Simulation summary

a parallel bilayer of GaS midway between AbbA BccB and AbbA CaaC stacking, under a vertical pressure of 4 GPa, sites lettered from the bottom, anions in capitals by LDA (remark: not checked against measurements) => ΔE (ΔH) relative to AbbA BccB stacking 45.78 meV per unit cell, vertical distance between the nearest atomic planes of adjacent layers 2.730 Å